Q: What does HISS give for Mg<sub>3</sub>Au<sub>2</sub>Ag<sub>2</sub>(0001) [R-3m] (t<sub>film</sub> = 13.4 Å) (remark: doubtful)?
A: The electron work function is 3.7 eV.

Task: estimate the HSE result for the (100) surface of Zr2RuGe2 [P4/mbm] (16.1 Å film).
Answer: electron work function 4.0 eV

Task: estimate the HSE result for As replacing S (As<sub>S</sub>) in a sheet of HfSn<sub>2</sub>S<sub>2</sub>Se<sub>4</sub> (1 out of 6) (remark: doubtful: the k-mesh, or the interpolation on it, may be too coarse).
Answer: electron work function 6.3 eV

Task: estimate the BEEF-vdW result for W<sub>2</sub>RuPt(100) [I4/mmm] (t<sub>film</sub> = 3.9 Å).
Answer: electron work function 4.7 eV

Q: What does MS-B86bl give for a (010) film of Al2Cu (about 8 Å thick ({110} on the underlying cubic axes))?
A: The electron work function is 4.2 eV.

Task: estimate the GGA-PBEsol result for NiCu(10-10) [P6<sub>3</sub>/mmc] (t<sub>film</sub> = 6.4 Å).
Answer: electron work function 5.0 eV

Q: What does vdW-DF-cx give for Sr<sub>2</sub>O<sub>5</sub>I(100) [C2] (t<sub>film</sub> = 13.6 Å) (remark: doubtful: the cells may differ in a second way, such as a distortion that only some of them made, so their differences needn't come from the stated change)?
A: The electron work function is 3.4 eV.

Task: estimate the r²SCAN result for Au<sub>4</sub>In<sub>3</sub>Sb<sub>3</sub>(11-20) [P3m1] (t<sub>film</sub> = 9.1 Å).
Answer: electron work function 4.4 eV

Task: estimate the DFT-LDA result for the (100) surface of In2GaTe3 [I4/mmm] (6.4 Å film).
Answer: electron work function 4.8 eV

Q: What does GGA-PBEsol give for MgRuNiAl(110) [F-43m] (t<sub>film</sub> = 16.8 Å)?
A: The electron work function is 4.4 eV.

Task: estimate the r²SCAN result for the (100) surface of Ca3Pd2Au7 [C2/m] (9.0 Å film).
Answer: electron work function 3.9 eV

Q: What does r²SCAN give for the Pt2AuTe3 (0001) surface [P-3m1] (10.2 Å film)?
A: The electron work function is 5.0 eV.